formula  space group  system  functional  calculated bandgap energy [eV]  experimental value
SnZnS2  R3m  +1.5% biaxial strain in the (0001) plane  LC-ωPBE  5.8  -
ordered Ga0.75Al0.25Sb  Amm2  -  hybrid DFT (HSE06)  0.9  -
Hg3ZnTeSe3  Cm  -  TASK  0.5  -
CuCdAlS3  Cm  -  DFT (PBEsol)  0.7  -
Hf4RuAlC2  P-6m2  -  PBEsol+DMFT  0.0  -
Hf2Mn3Fe  R-3m  +2% uniaxial strain along [0001], other dimensions held  OFR2  0.0  -
BeB2C2  Pnnm  -  HISS  2.7  -
AlCoRuNi  Pmmm  -  PBEsol+SOC  0.0  -
Al2Mo  Cmcm  -  DFT (r2SCAN)  0.0  Al2Mo (phase not stated): band gap = 0 eV (metallic, no gap)
ZnMgSi2Sb3P  P1  +1.6% uniaxial strain along [001]  DD-r2SCANH  1.3  -
CsSrInCl6  P312  -  LC-ωPBE+SOC  10.8  -
AgPd5Te  P4/mmm  -  DFT (PBEsol)  0.0  -